Calculated properties

harmonic transition-state theory on optB88-vdW//rev-vdW-DF2 gives the reaction Al(N(CH3)2)Cl* → AlCl* + N(CH3)2* on Al/Cu-terminated η2-CuAl(001) (axes b < c < a) (remark: the same calculation in rev-vdW-DF2 missed its lab check on barriers) a lg(k$_{fwd}$/s⁻¹) at 200 °C of 1.6, a lg(k$_{fwd}$/s⁻¹) at 300 °C of 3.8, a lg(k$_{fwd}$/s⁻¹) at 400 °C of 5.4 and a log10 of the reverse rate constant in s⁻¹ at 300 °C, per site at unit coverages of 8.5. harmonic transition-state theory on r2SCAN+rVV10//rev-vdW-DF2 gives the reaction Ni(CH2CHCH2)* → Ni(CH2CHCH)* + H* on Al-terminated Ni2Al3(10-11) (remark: the same calculation in rev-vdW-DF2 missed its lab check on barriers) a lg(k$_{fwd}$/s⁻¹) at 200 °C of 2.7, a lg(k$_{fwd}$/s⁻¹) at 300 °C of 4.4, a lg(k$_{fwd}$/s⁻¹) at 400 °C of 5.6 and a log10 of the reverse rate constant in s⁻¹ at 300 °C, per site at unit coverages of 4.8. harmonic transition-state theory on optB88-vdW//rev-vdW-DF2 gives the reaction AlH3(N(CH3)3)* → AlH3* + N(CH3)3* on Al-terminated RuAl(100) precovered with 1.9 dmbd per nm² (1.61 nm² cell, dmbd: 2,3-dimethylbutadiene) (remark: the same calculation in rev-vdW-DF2 missed its lab check on clean surfaces' barriers; only an estimate, as no saddle converged; may be too fast, as any rise to the separated fragments isn't counted) a lg(k$_{fwd}$/s⁻¹) at 200 °C of 3.7, a lg(k$_{fwd}$/s⁻¹) at 300 °C of 5.5, a lg(k$_{fwd}$/s⁻¹) at 400 °C of 6.8 and a log10 of the unblocked reaction probability per gas-surface encounter at 300 °C (no blocking by the layer) of 0.0. harmonic transition-state theory on rev-vdW-DF2 gives the elementary step Ir(cyclo[CCHCHCHCH])(CH$_{2}$CHCHCH$_{2}$)(ads) → Ir(CH$_{2}$CHCHCH$_{2}$)(ads) + cyclo[CCHCHCHCH](ads) on the Ir(111) surface (remark: this method missed its lab check on barriers; an adsorbate's ring lies on the surface, and has nearly left its metal; the saddle has no imaginary mode on a rigid slab) a lg(k$_{fwd}$/s⁻¹) at 200 °C of 1.1, a lg(k$_{fwd}$/s⁻¹) at 300 °C of 3.3 and a lg(k$_{fwd}$/s⁻¹) at 400 °C of 4.8. harmonic transition-state theory on r2SCAN+rVV10//rev-vdW-DF2 gives the reaction Co(iPr-amd)2* + H* → Co(iPr-amd)* + HiPr-amd* on Si-terminated CoSi2(111) (HiPr-amd: N,N'-diisopropylacetamidine, iPr-amd: N,N'-diisopropylacetamidinate) (remark: the same calculation in rev-vdW-DF2 missed its lab check on barriers; the saddle is only one stage's, and another may be higher; DFT didn't follow the whole path) a log10 k$_{fwd}$ (s⁻¹ per site, unit coverages) at 200 °C of -4.9, a log10 k$_{fwd}$ (s⁻¹ per site, unit coverages) at 300 °C of -2.0, a log10 k$_{fwd}$ (s⁻¹ per site, unit coverages) at 400 °C of 0.0 and a log10 of the reverse rate constant in s⁻¹ at 300 °C, per site at unit coverages of -18.4. harmonic transition-state theory on rev-vdW-DF2 gives Rh(CH$_{2}$CHCH$_{2}$)(CO)$_{2}$* → Rh(CH$_{2}$CHCH$_{2}$)(CO)* + CO* on NH/Rh(211) (NH precoverage = 7.5 nm⁻²) (1.07 nm² cell) (remark: this method missed its lab check on clean surfaces' barriers; the layer rearranges into a higher form than its reference, and a lower one may exist; an earlier saddle may be higher; may be too fast, as any rise to the separated fragments isn't counted) a lg(k$_{fwd}$/s⁻¹) at 200 °C of 11.6, a lg(k$_{fwd}$/s⁻¹) at 300 °C of 11.8, a lg(k$_{fwd}$/s⁻¹) at 400 °C of 11.9 and a log10 of the unblocked reaction probability per gas-surface encounter at 300 °C (no blocking by the layer) of 0.0. harmonic transition-state theory on RPBE//rev-vdW-DF2 predicts that the reaction Ru(Me-amd)2(CO)2* → Ru(Me-amd)2(CO)* + CO* on Ru(10-15) precovered with 10.6 B per nm² (1.69 nm² cell, Me-amd: N,N'-dimethylacetamidinate) (remark: the surface itself rearranges; a bond is so stretched that an adsorbate may be little more than its pieces; the barrier may be far too high, as the path may not begin at the reactant's lowest pose; the saddle has no imaginary mode on a rigid slab; the search may have missed a lower arrangement of the layer; may be too fast, as any rise to the separated fragments isn't counted) has a lg(k$_{fwd}$/s⁻¹) at 200 °C of 7.0, a lg(k$_{fwd}$/s⁻¹) at 300 °C of 7.9 and a lg(k$_{fwd}$/s⁻¹) at 400 °C of 8.6. harmonic transition-state theory on r2SCAN+rVV10//rev-vdW-DF2 predicts that H–N bond cleavage in adsorbed NH on Pt(111), leaving H* and N* (remark: the same calculation in rev-vdW-DF2 missed its lab check on barriers) has a lg(k$_{fwd}$/s⁻¹) at 200 °C of 0.5, a lg(k$_{fwd}$/s⁻¹) at 300 °C of 2.8, a lg(k$_{fwd}$/s⁻¹) at 400 °C of 4.4 and a log10 of the reverse rate constant in s⁻¹ at 300 °C, per site at unit coverages of 3.7. harmonic transition-state theory on r2SCAN+rVV10//rev-vdW-DF2 predicts that the reaction Ni(iPr-dad)2* → Ni(CH3CH(CH3)NCHCHNC(CH3)CH3)(iPr-dad)* + H* on Al/Ni-terminated NiAl(110) precovered with 8.5 H per nm² (1.64 nm² cell, iPr-dad: 1,4-diisopropyl-1,4-diazabutadiene) (remark: the same calculation in rev-vdW-DF2 missed its lab check on clean surfaces' barriers; may be too fast, as any rise to the separated fragments isn't counted) has a lg(k$_{fwd}$/s⁻¹) at 200 °C of 8.0, a lg(k$_{fwd}$/s⁻¹) at 300 °C of 8.7 and a lg(k$_{fwd}$/s⁻¹) at 400 °C of 9.3. harmonic transition-state theory on rev-vdW-DF2 predicts that the bond-breaking step CH$_{3}$CH$_{2}$I* → CH$_{2}$CH$_{2}$I* + H* on bromine-precovered molybdenum (110), 5.3 Br nm⁻² (1.12 nm² cell) (remark: this method missed its lab check on clean surfaces' barriers; the layer rearranges into a higher form than its reference, and a lower one may exist; the saddle is mainly another motion than the bond's breaking; further bonds break past the saddle) has a lg(k$_{fwd}$/s⁻¹) at 200 °C of 10.4, a lg(k$_{fwd}$/s⁻¹) at 300 °C of 10.8 and a lg(k$_{fwd}$/s⁻¹) at 400 °C of 11.2. harmonic transition-state theory on RPBE//rev-vdW-DF2 gives the reaction OH* → H* + O* on Si/Ti-terminated C54-TiSi2(131) (axes a < b < c) (remark: the surface itself rearranges) a lg(k$_{fwd}$/s⁻¹) at 200 °C of 1.8, a lg(k$_{fwd}$/s⁻¹) at 300 °C of 3.5, a lg(k$_{fwd}$/s⁻¹) at 400 °C of 4.7 and a log10 of the reverse rate constant in s⁻¹ at 300 °C, per site at unit coverages of 0.7. harmonic transition-state theory on r2SCAN+rVV10//rev-vdW-DF2 predicts that the dissociation of adsorbed SiH$_{3}$N(CH$_{3}$)$_{2}$ into adsorbed SiH$_{2}$N(CH$_{3}$)$_{2}$ and H on I-covered, Si-terminated tetragonal MoSi$_{2}$(112) (5.6 I nm⁻²) (1.24 nm² cell) (remark: the same calculation in rev-vdW-DF2 missed its lab check on clean surfaces' barriers; the surface itself rearranges; the layer rearranges into a higher form than its reference, and a lower one may exist; the search may have missed a lower arrangement of the layer; may be too fast, as any rise to the separated fragments isn't counted) has a lg(k$_{fwd}$/s⁻¹) at 200 °C of 6.1, a lg(k$_{fwd}$/s⁻¹) at 300 °C of 7.2 and a lg(k$_{fwd}$/s⁻¹) at 400 °C of 8.0. harmonic transition-state theory on rev-vdW-DF2 predicts that Ta(CH$_{3}$)(NH)Cl* + CH$_{3}$* formation from Ta(CH$_{3}$)$_{2}$(NH)Cl* on the (10$\bar{1}$1) plane of ε-TaN with a terminating N layer (remark: this method missed its lab check on barriers) has a lg(k$_{fwd}$/s⁻¹) at 200 °C of 6.7, a lg(k$_{fwd}$/s⁻¹) at 300 °C of 7.9, a lg(k$_{fwd}$/s⁻¹) at 400 °C of 8.8 and a log10 of the reverse rate constant in s⁻¹ at 300 °C, per site at unit coverages of 1.5. harmonic transition-state theory on RPBE//rev-vdW-DF2 gives NH$_{3}$* + I* -> NH$_{2}$* + HI* on Si/Ti-terminated Ti$_{5}$Si$_{3}$ (0001) (remark: the program warned about an electronic state; the saddle has no imaginary mode on a rigid slab; the barrier may be too low, as DFT didn't follow the whole path; a much lower path may exist) a log10 k$_{fwd}$ (s⁻¹ per site, unit coverages) at 200 °C of -11.5, a log10 k$_{fwd}$ (s⁻¹ per site, unit coverages) at 300 °C of -7.3, a log10 k$_{fwd}$ (s⁻¹ per site, unit coverages) at 400 °C of -4.4 and a log10 of the reverse rate constant in s⁻¹ at 300 °C, per site at unit coverages of 8.4. harmonic transition-state theory on r2SCAN+rVV10//rev-vdW-DF2 predicts that the elementary step Rh(CH$_{2}$CHCH$_{2}$)(CO)$_{2}$* → Rh(CH$_{2}$CHCH$_{2}$)(CO)* + CO* on the Al/Rh termination of RhAl(110) in the presence of 15.8 preadsorbed Rh atoms/nm² (1.01 nm² cell) (remark: the same calculation in rev-vdW-DF2 missed its lab check on clean surfaces' barriers; it may split as it lands; may be too fast, as any rise to the separated fragments isn't counted) has a lg(k$_{fwd}$/s⁻¹) at 200 °C of 11.7, a lg(k$_{fwd}$/s⁻¹) at 300 °C of 12.0 and a lg(k$_{fwd}$/s⁻¹) at 400 °C of 12.2. harmonic transition-state theory on optB88-vdW//rev-vdW-DF2 predicts that the reaction Ni(iPr-amd)2* → Ni(CH3CH(CH3)NC(CH2)NCH(CH3)CH3)(iPr-amd)* + H* on Ni/Si-terminated NiSi(111) precovered with 1.3 N(CH3)2 per nm² (1.54 nm² cell, iPr-amd: N,N'-diisopropylacetamidinate) (remark: the same calculation in rev-vdW-DF2 missed its lab check on clean surfaces' barriers; the layer rearranges into a higher form than its reference, and a lower one may exist; may be too fast, as any rise to the separated fragments isn't counted) has a lg(k$_{fwd}$/s⁻¹) at 200 °C of 1.6, a lg(k$_{fwd}$/s⁻¹) at 300 °C of 3.5 and a lg(k$_{fwd}$/s⁻¹) at 400 °C of 4.8.